Ba₂Au₃Ge in Pmm2, palladium atom occupying a gold lattice site (next to 3 Au), x_Pd = 8.33%; vdW-DF3-opt1; average DOS within approximately ±0.4 eV of the Fermi level: 0.554 states/eV per atom